Simulation summary

When the reaction Al(CH3)Br* → AlBr* + CH3* on Mo(111) is calculated with harmonic transition-state theory on rev-vdW-DF2 (remark: this method missed its lab check on barriers), the log10 kf(200 °C) in s⁻¹ is 9.2, the log10 kf(300 °C) in s⁻¹ is 10.0, the log10 kf(400 °C) in s⁻¹ is 10.5 and the 300 °C reverse rate constant per site at unit coverages, log10(k/s⁻¹) is 9.2. When the bond scission of adsorbed Mo(CO)3 that gives Mo(CO)2* and CO* on the Si-terminated (110) surface of Mo3Si is calculated with harmonic transition-state theory on optB88-vdW//rev-vdW-DF2 (remark: the same calculation in rev-vdW-DF2 missed its lab check on barriers; an earlier saddle may be higher), the log10 kf(200 °C) in s⁻¹ is 6.9, the log10 kf(300 °C) in s⁻¹ is 7.8, the log10 kf(400 °C) in s⁻¹ is 8.5 and the 300 °C reverse rate constant per site at unit coverages, log10(k/s⁻¹) is 9.7. When the reaction N2* → 2 N* on Si-terminated tetragonal MoSi2(112) precovered with 16.9 Si per nm² (1.24 nm² cell) is calculated with harmonic transition-state theory on optB88-vdW//rev-vdW-DF2 (remark: the same calculation in rev-vdW-DF2 missed its lab check on clean surfaces' barriers; the surface itself rearranges; the layer rearranges into a lower form than its reference; the layer has a lower arrangement that the search missed; counts from the reactant's rearranged layer), the log10 kf(200 °C) in s⁻¹ is 3.7, the log10 kf(300 °C) in s⁻¹ is 4.6, the log10 kf(400 °C) in s⁻¹ is 5.2 and the 300 °C reverse rate constant per site at unit coverages, log10(k/s⁻¹) is -4.4. We ran harmonic transition-state theory on rev-vdW-DF2 on the reaction Ru(chd)* → Ru(cyclo[CH2CHCHCHCHCH])* + H* on Ru(10-15) (chd: 1,3-cyclohexadiene) (remark: this method missed its lab check on barriers) and found that its log10 kf(200 °C) in s⁻¹ is 10.6, its log10 kf(300 °C) in s⁻¹ is 11.0, its log10 kf(400 °C) in s⁻¹ is 11.3 and its 300 °C reverse rate constant per site at unit coverages, log10(k/s⁻¹) is 6.3. We ran harmonic transition-state theory on RPBE//rev-vdW-DF2 on CH3O(ads) → CH3(ads) + O(ads) on CoSi(100) with mixed Co/Si termination and found that its log10 kf(200 °C) in s⁻¹ is -2.9, its log10 kf(300 °C) in s⁻¹ is -0.1, its log10 kf(400 °C) in s⁻¹ is 1.9 and its 300 °C reverse rate constant per site at unit coverages, log10(k/s⁻¹) is -2.5. We ran harmonic transition-state theory on r2SCAN+rVV10//rev-vdW-DF2 on the dissociation of adsorbed SiCl4 into adsorbed SiCl3 and Cl on Si/Ti-terminated C54 TiSi2(131) (a < b < c setting) (remark: the same calculation in rev-vdW-DF2 missed its lab check on barriers) and found that its log10 kf(200 °C) in s⁻¹ is 10.4, its log10 kf(300 °C) in s⁻¹ is 10.9, its log10 kf(400 °C) in s⁻¹ is 11.2, its 300 °C reverse rate constant per site at unit coverages, log10(k/s⁻¹) is -10.7 and its log10 of the probability of reaction per surface impingement from the gas at 300 °C is 0.0. When the conversion of C6H6* and O* to OH* and cyclic CCHCHCHCHCH* on iridium (111) is calculated with harmonic transition-state theory on RPBE//rev-vdW-DF2, the log10 of the forward rate constant in s⁻¹ at 200 °C, per site at unit coverages is -5.3, the log10 of the forward rate constant in s⁻¹ at 300 °C, per site at unit coverages is -2.0, the log10 of the forward rate constant in s⁻¹ at 400 °C, per site at unit coverages is 0.4 and the 300 °C reverse rate constant per site at unit coverages, log10(k/s⁻¹) is 4.3. We ran harmonic transition-state theory on RPBE//rev-vdW-DF2 on CH2NH2(ads) → CHNH2(ads) + H(ads) on NiAl(110) with mixed Al/Ni termination and found that its log10 kf(200 °C) in s⁻¹ is 5.1, its log10 kf(300 °C) in s⁻¹ is 6.4, its log10 kf(400 °C) in s⁻¹ is 7.3 and its 300 °C reverse rate constant per site at unit coverages, log10(k/s⁻¹) is 9.2.